crystal & symmetry & system & theory & remark & result \\
\hline
one Ru atom on suspended single-layer 1H-WS2 with a vacancy cluster of one W plus three nearest-neighbour S atoms, cut from the top face & - & - & r²SCAN+rVV10 & not checked against measurements; the atom falls into the opening, which then holds it; a hop in from further out wasn't calculated; leaving the opening costs more & penetration barrier from above, relative to the landing site 0.00 eV; Ea for penetration of the sheet from below, from the landing site 0.00 eV \\
4H-SiC & P6_3mc & Rh at an interstitial site, net spin 1 μB at charge 0 and 0 μB at charge -1 & r²SCAN & such values missed their lab check & Franck–Condon relaxation energy in charge state 0 after a vertical transition from charge state -1 0.70 eV; Huang–Rhys S of the final charge state 0 after a vertical transition at the geometry of charge state -1 24; effective phonon energy ħΩ in charge state 0, along the 0/-1 configuration coordinate 26 meV; Franck–Condon relaxation energy in charge state -1 after a vertical transition from charge state 0 0.55 eV; Huang–Rhys S of the final charge state -1 after a vertical transition at the geometry of charge state 0 16; effective phonon energy ħΩ in charge state -1, along the 0/-1 configuration coordinate 30 meV \\
Fe(C6H5N3)(H2O)5²⁺ (aq) & - & octahedral, quintet, ligand bound by 1 ring N, protonated at ring N; ligand, in any protonation state: benzotriazole & ωB97M-V/SMD//B3LYP-D4 with 12 explicit outer waters & - & total IAO charge on the outer water molecules 0.48 e \\
(111) surface of silicon with every outermost atom terminated by a single fluorine atom & - & etch step (*Si)3SiF + HCl(g) → (*Si)2SiClF + *SiH (HCl breaking the Si-Si back bond), 1.15 nm² cell & r²SCAN+rVV10 & - & zero-point vibrational energy (ZPVE) correction to the barrier height from the adsorbed state -0.08 eV; vibrational zero-point correction to the saddle-point energy relative to the infinitely separated reactants -0.06 eV; ΔZPE for reactant adsorption 0.02 eV; vibrational zero-point correction to the product energy with respect to the infinitely separated reactants 0.06 eV \\
amorphous HfO2 with 6.7 OH/nm² & - & reaction O-H* + HfI4 → O-HfI3* + HI at a full inhibitor layer of trimethoxy(propyl)silane (bound by Si(nPr)(OMe)3 + H* → SiC5H13O2* + CH4O; 2.5 per nm²), 1.19 nm² cell & optB88-vdW//r²SCAN+rVV10 & not checked against measurements; one patch of a glass that a learned potential made; the separated products may be too high & overall energy change of reaction from isolated reactants to isolated products -0.34 eV \\
a Si dangling bond (backed by three C) near the interface of Al2O3 on 4H-SiC(0001) & - & 0.8 Å into the 4H-SiC from interface 1, the Si face, (0001), of 4H-SiC against Al2O3, total charge +1, reaction: Si-H + H in a bond of the channel → bare Si + H2 & HSE & one path at one site in one model; an end point may not be fully relaxed; the path dips below its end; this method missed its lab check & ΔE = E_final − E_initial -0.41 eV \\
nitrided Si(001)/SiO2 stack & - & Si atom (bonded to 2 O at 1.62 to 1.64 Å and 2 Si at 2.33 Å; 0.7 Å into the Si from the interface) in a stack & HSE & one small model of the interface & net charge on Si from ground-state IAO population analysis 1.07 e \\
Ru(0001) (clean surface) & - & reaction FC6H4NH2 → C6H5FN* + H* (by N-H scission), 1.01 nm² cell, gas at 10 Pa & transition-state theory on r²SCAN+rVV10 & this method missed its lab check on sticking probabilities; with estimated vibrations & log10(A / s⁻¹) for the reaction from the adsorbed state at 250 °C 13.3; log10 k_fwd (k_fwd in s⁻¹, adsorbed reactant) at 250 °C 5.5 \\
a 2-atom Ir cluster on bare MgO(100) & - & unreacted with the surface & HSE06+D3(BJ)//r²SCAN+rVV10 & the same calculation in r2SCAN+rVV10 missed its lab check & energy of the heaped or upright form less the flat-lying form 0.16 eV \\
monoclinic Ga2O3 & - & defect pair of a substitutional C impurity at the O site and H at an interstitial site, charge +3, at a 3-fold site of O, C1 but nearly Cs symmetry, local vibrational mode: the highest of 5, mainly a stretch of C-H & r²SCAN & - & Δω_harm (H→D at the defect) -813.1 cm-1; ν(H)/ν(D) (harmonic, H → D at the defect) 1.362; harmonic isotope shift ν(¹³C) − ν(¹²C) for substitution of the defect C atom -8.6 cm-1 \\
CH3C(CH)CH2* on Si-terminated Mo3Si(110) & - & - & rev-vdW-DF2 & - & d_min(C–Si), adsorbate C to surface Si 1.88 Å; d_min(C–Mo), adsorbate C to surface Mo 2.35 Å; d_min(H–Mo), adsorbate H to surface Mo 2.07 Å; largest C-C bond length inside the adsorbate 1.51 Å; r(C–H) within the adsorbate 1.15 Å \\
substitutional W on Si sites at the Σ11 (113)[1-10] symmetric tilt grain boundary of fluorite-type CoSi2 & - & substituting for Si 1.4 Å from the boundary plane, one solute atom per 0.94 nm² & r²SCAN & not checked against measurements & solute segregation energy, referenced to a substitutional site in bulk CoSi2 (negative values favour segregation) 0.16 eV \\
bare Cu(111) & - & reaction C4H9S* + H2 → BuSH + H* at a full inhibitor layer of butanethiol (bound by BuSH → C4H9S* + ½ H2; 6.1 per nm²), 1.48 nm² cell, gas at 10 Pa & transition-state theory on r²SCAN+rVV10 & this method missed its lab check on layers' densities and losses; a higher saddle may lie on the way & log10 of the site-normalized net reaction rate in s⁻¹ at 150 °C, with competing channels neglected -12.1; log10 of the site-normalized net reaction rate in s⁻¹ at 250 °C, with competing channels neglected -8.4; log10 of the site-normalized net reaction rate in s⁻¹ at 350 °C, with competing channels neglected -6.2; log10 of the site-normalized net reaction rate in s⁻¹ at 450 °C, with competing channels neglected -4.8 \\
gaseous Rh(OMe) & - & name: methoxorhodium & binary-encounter-Bethe (BEB) theory on Hartree-Fock orbitals with an ωB97M-V threshold & not checked against measurements; Hartree-Fock's electronic state may differ from DFT's & Maxwell-averaged electron ionisation rate coefficient ⟨σv⟩ at Te = 2 eV 4.2e-16 m³/s; Maxwell-averaged electron ionisation rate coefficient ⟨σv⟩ at Te = 3 eV 2.9e-15 m³/s; Maxwell-averaged electron ionisation rate coefficient ⟨σv⟩ at Te = 5 eV 1.6e-14 m³/s; Maxwell-averaged electron ionisation rate coefficient ⟨σv⟩ at Te = 10 eV 7.8e-14 m³/s \\
hydrogen interstitial defect in a-In-Zn-O, In/Zn = 2/1 & - & charge +1, as a hydroxyl whose O is bonded to In at 2.17 Å, In at 2.19 Å, with the next O 1.77 Å from H & r²SCAN & a learned potential made the glass; this method's wavenumbers just missed their lab check & ν_O-H (harmonic) 3225 cm-1; d_O-H 0.991 Å; Bader charge of H 0.60 e \\
bcc Mo(110)/7-atomic-layer hcp Ru(0001)/bcc Mo(110) sandwich & - & listed from the bottom up, matched at 14:15:14 surface cells, strained by up to 1.8%, each crystal's close-packed rows turned from the last one's by 11° then 11° & r²SCAN + Landauer transport & this method missed its lab check on sharp joins of pure metals; an idealized interface & specific resistance 1.48 fΩ m²; mean electron reflectance 63.4 %; ballistic Landauer conductance per unit area 0.4287 ×10¹⁵ S/m² \\
reaction Al(CH3CH(CH3)O)(N(CH3)2)* → Al(CH3CH(CH3)O)* + N(CH3)2* on Al-terminated Al3Ti(110) & - & - & rev-vdW-DF2 & this method puts whole depositions too far uphill & surface reaction energy ΔE, each adsorbate in its own cell 0.58 eV \\
Kr + W system (two neutral atoms in free space) & - & lowest electronic state found, head-on collision, by centre-of-mass energy & scalar-relativistic LDA & not checked against measurements & minimum internuclear distance at a collision energy of 300 eV 0.929 Å; minimum internuclear distance at a collision energy of 1000 eV 0.685 Å; minimum internuclear distance at a collision energy of 3000 eV 0.506 Å \\
amorphous indium-zinc oxide (1:2 In:Zn) & - & O atom (bonded to 2 In and 2 Zn; 2.85 Å from the defect) (the lower in coupling of 2 such) at an O vacancy holding two H (charge 0; as two H on metals; the missing O was bonded to 4 In; nearest metals In at 2.3 Å, In at 2.6 Å, In at 2.6 Å, In at 2.8 Å and Zn at 3.0 Å) & LAK on r²SCAN geometries & such values missed their lab check; a learned potential made the glass & ¹⁷O NMR quadrupolar coupling parameter C_Q 2.02 MHz \\
gaseous HfF4 & - & name: hafnium tetrafluoride & ωB97M-V//ωB97X-D3(BJ) & not checked against measurements; unsure, as CCSD(T) disagrees & ionisation energy (vertical) 15.04 eV \\
amorphous SiO2 with 4.1 OH groups/nm² & - & surface O atom (bonded to Si, and to Al of the adsorbate; 2.2 Å below the adsorbate-free surface's top heavy atom) beside reacted AlMe3 (split into C2H6Al (on O) and CH3 (on Si)), coverage 0.69 per nm² & r²SCAN ΔSCF on r²SCAN+rVV10 geometries & its lab check passed, but had no case like this; one small patch, and a learned potential made the glass; the surface is metastable, as it has a lower form; other products may be lower & binding energy Eb of the oxygen 1s level with respect to the vacuum level of the surface without adsorbates (calibrated to one measured line) 536.61 eV; XPS chemical shift of O 1s from the substrate component -1.60 eV; initial-state contribution to the O 1s core-level shift relative to the substrate peak -1.42 eV; final-state (screening) contribution to the O 1s binding energy shift from the substrate line -0.18 eV \\
an isolated pair of neutral Na and Pb atoms & - & lowest electronic state found, head-on collision, by centre-of-mass energy & scalar-relativistic ωB97M-V & not checked against measurements; lacks spin-orbit coupling, which matters here & minimum internuclear distance at a collision energy of 1 eV 2.114 Å; minimum internuclear distance at a collision energy of 3 eV 1.921 Å; minimum internuclear distance at a collision energy of 10 eV 1.620 Å; minimum internuclear distance at a collision energy of 30 eV 1.331 Å; minimum internuclear distance at a collision energy of 100 eV 1.043 Å \\
amorphous SiOCN with 11% H (modelled as Si40O40N18C10H14) & - & reaction Si-C + H2O → Si-OH + H-C of one molecule with one Si-C bond, at one 1.88 Å bond picked as typical, with the attacked Si bonded to 2 O, 1 N and 1 C, and the leaving C to 4 Si at angles of 105°, 111° and 122° to the bond, with the molecule beside it, before it reacts & r²SCAN+rVV10 & the glass is a bond-switching model & net atomic charge on the attacked Si (Bader) 3.06 e; QTAIM charge of the leaving C atom -2.73 e; net atomic charge of the molecule's O from Bader analysis -1.26 e; atoms-in-molecules (AIM) net charge of the transferred hydrogen 0.64 e \\
an isolated pair of neutral Ar and Ru atoms & - & lowest electronic state found, relative to the separate atoms & scalar-relativistic PBE0 & not checked against measurements & pair potential V(r) at r = 0.6 Å 821.8 eV; pair potential V(r) at r = 0.7 Å 499.1 eV; pair potential V(r) at r = 0.8 Å 302.2 eV; pair potential V(r) at r = 0.9 Å 182.8 eV; pair potential V(r) at r = 1 Å 114.2 eV; pair potential V(r) at r = 1.1 Å 73.33 eV \\